First-principles data

diamond cubic Si, (Au_Si + Te_Si) complex, charge 0, spin 1/2, about Cs symmetry, nucleus: Si with 4 Si at 2.32 to 2.36 Å, 3.84 Å from the atom with the most spin, mean of 2 alike by HSE06 (remark: the isotropic part lacks core polarization) => principal ²⁹Si hyperfine value (smallest in size) -15.9 MHz, principal ²⁹Si hyperfine value (middle in size) -16.1 MHz, principal ²⁹Si hyperfine value (largest in size) -23.8 MHz
TiSi2 (Cmcm), Re_i defect by RPBE on r2SCAN geometries (remark: not checked against measurements) => solution energy (against bulk Re) 2.44 eV